DFT results

| crystal | space group | system | functional | N↑ − N↓ summed over all Be atoms [electrons] | N↑ − N↓ summed over all Ga atoms [electrons] | N↑ − N↓ summed over all In atoms [electrons] | N↑ − N↓ summed over all O atoms [electrons] |
|---|---|---|---|---|---|---|---|
| beta-Ga2O3 | C2/m | In replacing Ga paired with Be replacing Ga, charge +1, spin 1, on the Ga site with 4 O at a mean 1.84 Å and the Ga site with 6 O at a mean 2.00 Å, about C1 symmetry | PBEsol on HSE06 geometries | -0.01 | -0.03 | 0.00 | 2.04 |